Computed values

r2SCAN+rVV10 predicts that F adsorbed on clean HfN(100), coverage 19.6 nm⁻² (cell area 0.81 nm²) (remark: a rebuilt layer, which a real surface needn't reach; from a provisional projection; the slab may be too thin) has a bond-averaged ICOHP before surface treatment for the retained back bonds to nitrogen of a raised surface hafnium atom binding 1 added F of -3.45 eV and a mean ICOHP of unbroken Hf–N backbonds after surface modification (lifted surface Hf bound to 1 added F) of -3.54 eV.
r2SCAN+rVV10 predicts that initially bare cubic TaN(100), after adsorbing 15.6 H per nm² (0.77 nm² cell) (remark: a rebuilt layer, which a real surface needn't reach; from a provisional projection; r2SCAN+rVV10's magnetism here may be an artefact; the slab may be too thin; the starting surface has a lower form) has a mean ICOHP in the starting surface of the tantalum–nitrogen back bonds that remain intact, surface Ta subsequently bonded to 3 added H of -3.91 eV and a final-state average ICOHP of the unbroken back bonds to N of surface Ta atoms having 3 added H neighbours of -2.83 eV.
r2SCAN+rVV10 gives β-Si$_{3}$N$_{4}$(0001) with 6.0 OH and 6.0 NH per nm², in which Br has replaced 2.0 OH per nm² (cell area 1.50 nm²) (remark: from a provisional projection; the starting surface has a lower form) a mean ICOHP in the starting surface of the silicon–nitrogen back bonds that remain intact, surface Si subsequently bonded to 1 added Br of -8.18 eV and a final-state average ICOHP of the unbroken back bonds to N of surface Si atoms having 1 added Br neighbours of -8.13 eV.
r2SCAN+rVV10 gives GaN(10$\bar{1}$0) terminated by one OH per top Ga and one H per top N, after OH→Br substitution of 4.1 per nm² (cell area 0.99 nm²) (remark: from a provisional projection) a mean ICOHP in the starting surface of the gallium–nitrogen back bonds that remain intact, surface Ga subsequently bonded to 1 added Br of -5.52 eV and a final-state average ICOHP of the unbroken back bonds to N of surface Ga atoms having 1 added Br neighbours of -5.47 eV.